bare Al(111), F atom (in F4W; bonded to W, and to Al of the surface; one of 3 alike) of the adsorbed product of the step WF5* → WF4* + F* (earlier: WF6 dissociates at its bond to F), coverage 0.91 per nm²
functional: RPBE ΔSCF on r²SCAN+rVV10 geometries
remark: its lab check passed, but had no case like this; not fully relaxed in its magnetic state; may be in another magnetic state; the product may have lower forms
F 1s binding energy (referenced to the Fermi level, calibrated to one measured line): 685.47 eV

fluorinated monoclinic HfO2(-111), with 18.3 F per nm², surface F atom (bonded to Hf; 0.5 Å below the adsorbate-free surface's top heavy atom) beside reacted AlHMe2 (split into CH3Al (on F) and CH4 (with no bond to the surface)), coverage 0.76 per nm²
functional: HSE06 ΔSCF on r²SCAN+rVV10 geometries
remark: its lab check passed, but had no case like this; the surface is metastable, as it has a lower form; other products may be lower
F 1s core ionization energy (relative to the vacuum level of the surface with no adsorbate, calibrated using one experimental peak): 691.28 eV

monoclinic HfO2(010) between TiN(001) electrodes, added F atom (bonded to 5 Ti at 2.18 to 2.37 Å; 2.3 Å into the electrode from the electrode's outer plane) at interstitial F (2.3 Å into the electrode from the electrode's outer plane) in a stack
functional: PBEsol ΔSCF on r²SCAN geometries
remark: atoms' shifts narrowly missed their lab check; one small model of the interface; the stack has a lower, rebuilt form; includes a wider rearrangement of the stack; atoms move off their sites
F 1s BE (vs. EF, calibrated to one measured line): 686.30 eV

H-terminated Si0.5Ge0.5(100)-(2×1) (one H per dimer atom), F atom (in F5W; bonded to W; one of 5 alike) of the adsorbed product of the step Si-H* + WF6 → Si-WF5* + HF, coverage 0.82 × 10¹⁴ cm⁻²
functional: r²SCAN ΔSCF on r²SCAN+rVV10 geometries
remark: its lab check passed, but had no case like this; one random arrangement of the alloy; the product may have lower forms; less sure, as electrons probably drifted into a level that the hole pulls down
F 1s core ionization energy (relative to the vacuum level of the surface with no adsorbate, calibrated using one experimental peak): 689.71 eV

pristine W(110), F atom (in F4W; bonded to W, and to W of the surface; F-W 1.99 Å, F-surface W 2.12 Å) of the adsorbed product of the step WF5* → WF4* + F* (earlier: WF6 dissociates at its bond to F), coverage 0.88 × 10¹⁴ cm⁻²
functional: r²SCAN ΔSCF on r²SCAN+rVV10 geometries
remark: its lab check passed, but had no case like this; the product may have lower forms
F 1s binding energy (referenced to the Fermi level, calibrated to one measured line): 685.18 eV

pristine Ta(110), F atom (bonded to C; one of 6 alike) of intact adsorbed hexafluoroacetylacetone (enol), coverage 0.81 × 10¹⁴ cm⁻²
functional: r²SCAN ΔSCF on r²SCAN+rVV10 geometries
remark: its lab check passed, but had no case like this
F 1s binding energy (referenced to the Fermi level, calibrated to one measured line): 687.72 eV

clean (110)-oriented GaAs surface, F atom (bonded to Ga of the surface; F-surface Ga 1.76 Å) of reacted NF3 (split into FN (on As and Ga) and 2 × F (on Ga)), coverage 0.74 × 10¹⁴ cm⁻²
functional: HSE06 ΔSCF on r²SCAN+rVV10 geometries
remark: its lab check passed, but had no case like this; other products may be lower
F 1s core ionization energy (relative to the vacuum level of the surface with no adsorbate, calibrated using one experimental peak): 688.38 eV

clean (10-10)-oriented AlN surface, F atom (bonded to C; one of 4 alike) of intact adsorbed hexafluoroacetylacetone (enol), coverage 1.08 × 10¹⁴ cm⁻²
functional: PBEsol ΔSCF on r²SCAN+rVV10 geometries
remark: its lab check passed, but had no case like this; at best metastable, as a reacted form is lower
F 1s core ionization energy (relative to the vacuum level of the surface with no adsorbate, calibrated using one experimental peak): 693.98 eV

bare Mo(110), F atom (bonded to Si) of intact adsorbed SiF2, coverage 0.89 per nm²
functional: PBEsol ΔSCF on r²SCAN+rVV10 geometries
remark: its lab check passed, but had no case like this
F 1s binding energy (referenced to the Fermi level, calibrated to one measured line): 685.40 eV

Al2O3/Ge(001) stack, added F atom (bonded to 1 Ge at 1.77 Å; 0.8 Å into the amorphous Al2O3 from the interface) at a Ge dangling bond (backed by three Ge) with added F (charge 0; 0.4 Å into the amorphous Al2O3 from the interface) in a stack
functional: PBEsol ΔSCF on HSE06 geometries
remark: atoms' shifts narrowly missed their lab check; one small model of the interface; the defect has rebonded away from its first site
F 1s BE (vs. Ge VBM, calibrated to one measured peak): 683.88 eV